Simulation summary

Q: What does PBE+D3(BJ) give for WSTe (Cm)?
A: The volume is 21.5 Å3/atom.

Q: What does PBEsol give for ordered AlP₀.₅Sb₀.₅ (P3m1)?
A: The volume is 24.6 Å3/atom.

Task: estimate the MACE-MPA-0+D3(BJ) (machine-learned potential) result for ordered In₀.₅Ga₀.₅Se (P3̄m1).
Answer: volume 27.6 Å3/atom

Q: What does PBE give for AlY₃F₁₂ (Im3̄m)?
A: The volume is 18.9 Å3/atom.